According to r²SCAN, PtZnBi (F$\bar{4}$3m) (remark: metallic, and in good metals electrons carry most of the heat) has a ratio of bulk to shear moduli (K/G) of 4.59, a longitudinal wave speed c$_{L}$ of 3.35 km s⁻¹, a transverse wave speed c$_{T}$ of 1.37 km s⁻¹, a mean sound velocity v$_{m}$ of 1.56 km s⁻¹, a Debye temperature of 167 K and a minimum phonon thermal conductivity of 0.44 W/mK.